Within r2SCANh, pyrite-type GeN<sub>2</sub> (-1% uniaxial strain parallel to [111]) is found to have a lowest photon energy hν with α ≥ 10 μm⁻¹ of 4.868 eV, a R at 589 nm of 18.16 %, a refractive index at a wavelength of 589 nm of 2.485, an extinction coefficient κ (λ = 589 nm) of 0.000, a refractive index at a wavelength of 193 nm of 3.202 and an extinction coefficient κ (λ = 193 nm) of 0.508. Within r2SCAN meta-GGA, GeNa<sub>2</sub>SSe<sub>2</sub> [Cmc2<sub>1</sub>] (cell parameters taken from Ag<sub>2</sub>GeSSe<sub>2</sub>) is found to have a lowest photon energy hν with α ≥ 10 μm⁻¹ of 2.662 eV, a R at 589 nm of 17.77 %, a refractive index at a wavelength of 589 nm of 2.458, an extinction coefficient κ (λ = 589 nm) of 0.001, a refractive index at a wavelength of 193 nm of 2.215 and an extinction coefficient κ (λ = 193 nm) of 1.698. MgSe<sub>2</sub>Sn [P4/nmm] was studied in N12-SX (remark: doubtful), where its lowest photon energy hν with α ≥ 10 μm⁻¹ equals 1.067 eV and its extinction coefficient κ (λ = 589 nm) equals 2.103. Ag2HgSiS4 [Pmn21] (-4.5% biaxial strain in the (001) plane, other dimensions held) was studied in GW (G0W0 from PBEsol), where its lowest photon energy hν with α ≥ 10 μm⁻¹ equals 2.937 eV, its R at 589 nm equals 23.16 %, its refractive index at a wavelength of 589 nm equals 2.853, its extinction coefficient κ (λ = 589 nm) equals 0.075, its refractive index at a wavelength of 193 nm equals 2.434 and its extinction coefficient κ (λ = 193 nm) equals 1.679. Ge<sub>2</sub>N<sub>4</sub>Si [I-42d] (+1% uniaxial strain parallel to [001]) was studied in HSE06 hybrid DFT, where its lowest photon energy hν with α ≥ 10 μm⁻¹ equals 5.967 eV, its R at 589 nm equals 12.85 %, its refractive index at a wavelength of 589 nm equals 2.118, its extinction coefficient κ (λ = 589 nm) equals 0.000, its refractive index at a wavelength of 193 nm equals 2.649 and its extinction coefficient κ (λ = 193 nm) equals 0.253. Within r2SCAN meta-GGA, BaGe2O3 [C2/c] (at 2 GPa) is found to have a lowest photon energy hν with α ≥ 10 μm⁻¹ of 2.764 eV, a R at 589 nm of 19.23 %, a refractive index at a wavelength of 589 nm of 2.560, an extinction coefficient κ (λ = 589 nm) of 0.061, a refractive index at a wavelength of 193 nm of 1.670 and an extinction coefficient κ (λ = 193 nm) of 0.988. As measured, unstrained BaO3Ti (P4mm) has a refractive index of 2.4 (average index). tetragonal perovskite BaO<sub>3</sub>Ti ([100]–[001] shear strain: +3.6%) was studied in DFT (PBEsol), where its lowest photon energy hν with α ≥ 10 μm⁻¹ equals 2.844 eV, its R at 589 nm equals 22.20 %, its refractive index at a wavelength of 589 nm equals 2.782, its extinction coefficient κ (λ = 589 nm) equals 0.001, its refractive index at a wavelength of 193 nm equals 2.152 and its extinction coefficient κ (λ = 193 nm) equals 0.740. Measurements on O2Te (phase not stated) find a refractive index of 2.26 (single crystal, at 630 nm, anomalous Bragg diffraction geometry). Within GAM, O<sub>2</sub>Te [P4<sub>2</sub>/mbc] is found to have a lowest photon energy hν with α ≥ 10 μm⁻¹ of 3.755 eV, a R at 589 nm of 16.18 %, a refractive index at a wavelength of 589 nm of 2.345, an extinction coefficient κ (λ = 589 nm) of 0.000, a refractive index at a wavelength of 193 nm of 1.802 and an extinction coefficient κ (λ = 193 nm) of 1.583. In experiments on Xe (solid, Fm-3m), the refractive index is 1.49 (at 488 nm, 60 K). Xe [Fm-3m] was studied in HSE06+D3, where its lowest photon energy hν with α ≥ 10 μm⁻¹ equals 7.998 eV, its R at 589 nm equals 3.354 %, its refractive index at a wavelength of 589 nm equals 1.448, its extinction coefficient κ (λ = 589 nm) equals 0.000, its refractive index at a wavelength of 193 nm equals 1.617 and its extinction coefficient κ (λ = 193 nm) equals 0.000. Within HSE06 hybrid DFT, Zr2HfS2Se4 [P3m1] is found to have a lowest photon energy hν with α ≥ 10 μm⁻¹ of 2.082 eV, a R at 589 nm of 38.25 %, a refractive index at a wavelength of 589 nm of 4.173, an extinction coefficient κ (λ = 589 nm) of 0.521, a refractive index at a wavelength of 193 nm of 2.423 and an extinction coefficient κ (λ = 193 nm) of 1.960. Within HSE06 hybrid DFT, Pb3Cl2Br4 [P-3m1] (on the lattice of Sn3Cl2Br4) is found to have a lowest photon energy hν with α ≥ 10 μm⁻¹ of 4.503 eV, a R at 589 nm of 14.79 %, a refractive index at a wavelength of 589 nm of 2.249, an extinction coefficient κ (λ = 589 nm) of 0.000, a refractive index at a wavelength of 193 nm of 2.319 and an extinction coefficient κ (λ = 193 nm) of 2.344. TiS2O6 [P-3m1] was studied in r2SCAN+D3(BJ), where its lowest photon energy hν with α ≥ 10 μm⁻¹ equals 3.119 eV, its R at 589 nm equals 16.02 %, its refractive index at a wavelength of 589 nm equals 2.335, its extinction coefficient κ (λ = 589 nm) equals 0.000, its refractive index at a wavelength of 193 nm equals 1.076 and its extinction coefficient κ (λ = 193 nm) equals 0.305. C<sub>3</sub>LuN<sub>6</sub>Y [R3] was studied in HSE06 hybrid DFT, where its lowest photon energy hν with α ≥ 10 μm⁻¹ equals 4.981 eV, its R at 589 nm equals 9.694 %, its refractive index at a wavelength of 589 nm equals 1.904, its extinction coefficient κ (λ = 589 nm) equals 0.000, its refractive index at a wavelength of 193 nm equals 2.176 and its extinction coefficient κ (λ = 193 nm) equals 0.725. Within r2SCAN meta-GGA, Al<sub>2</sub>AsCa<sub>4</sub>Ge<sub>2</sub>P [Pm] (cell parameters taken from Sr<sub>4</sub>Al<sub>2</sub>Ge<sub>2</sub>AsP) is found to have a lowest photon energy hν with α ≥ 10 μm⁻¹ of 1.062 eV, a R at 589 nm of 38.50 %, a refractive index at a wavelength of 589 nm of 3.720, a refractive index at a wavelength of 193 nm of 1.106 and an extinction coefficient κ (λ = 193 nm) of 1.838. SrBi2O6 [P-31m] (+3% uniaxial strain along [11-20], other dimensions held) was studied in evGW0@PBEsol, where its lowest photon energy hν with α ≥ 10 μm⁻¹ equals 3.380 eV, its R at 589 nm equals 12.62 %, its refractive index at a wavelength of 589 nm equals 2.102, its extinction coefficient κ (λ = 589 nm) equals 0.000, its refractive index at a wavelength of 193 nm equals 1.959 and its extinction coefficient κ (λ = 193 nm) equals 0.620. Mg4ZnSe5 [R-3m] was studied in r2SCAN meta-GGA, where its lowest photon energy hν with α ≥ 10 μm⁻¹ equals 3.377 eV, its R at 589 nm equals 22.14 %, its refractive index at a wavelength of 589 nm equals 2.777, its extinction coefficient κ (λ = 589 nm) equals 0.002, its refractive index at a wavelength of 193 nm equals 2.071 and its extinction coefficient κ (λ = 193 nm) equals 2.086.